compound & symmetry & functional & DOS within ~0.4 eV of EF [states/eV per atom] \\
\hline
rhombohedral La₂AsSb & R3̄m & hybrid DFT (HSE06) & 0.091 \\